First-principles data

According to ωB97M-V/SMD//B3LYP-D4 with no outer waters, the dication [In(CH3S)(H2O)5]²⁺ in water (distorted octahedral, singlet, ligand bound by 1 thiol S; ligand, in any protonation state: methanethiolate) has a Wiberg bond order from In to the ligand's thiol S of 0.89, a lowest Wiberg bond order from In to water of 0.27 and a highest Wiberg bond order from In to water of 0.28.